Compound; System; Theory; Remark; Result
amorphous HfO2 with 6.7 OH per nm², carrying the product of Mo(CO)6 → Mo(CO)5* + CO; reaction Mo(CO)5* + H2 → Mo(CO)4(H2)* + CO, 1.19 nm² cell; optB88-vdW//r2SCAN+rVV10; "not checked against measurements; one patch of a glass that a learned potential made"; "E(adsorbed products) − E(separated reactants) 0.70 eV; reaction energy between isolated reactants and isolated products 1.12 eV; desorption energy of the gaseous by-product 0.43 eV"
Ru(0001) surface covered by disordered RuO2 with 3.8 OH/nm² (Ru native-oxide model); "reaction [C6H6N]* + MoCl5 → Cl* + [C6H6N]MoCl4 at a full inhibitor layer of aniline (bound by aniline + OH* → C6H6N* + H2O; 3.8 per nm²), 1.57 nm² supercell"; r2SCAN+rVV10; "not checked against measurements; its electronic state is in doubt; one patch of a glass that a learned potential made"; reaction energy between isolated reactants and isolated products -0.01 eV